{"compound": "SiH2(NEt2)2 adsorbed on hydroxylated bixbyite In2O3(111), with 3.4 bridging OH per nm²", "system": "coverage 0.56 per nm², intact", "method": "r2SCAN+rVV10", "remark": "at best metastable, as a reacted form is lower in r2SCAN+rVV10; a bond of the surface opens", "substrate deformation energy E_def,sub [eV]": 0.91, "adsorbate strain energy (distortion/interaction analysis) [eV]": 1.93, "E_int between the deformed adsorbate and surface [eV]": -4.55, "dispersion component of the adsorption energy from the nonlocal correlation functional [eV]": -0.81}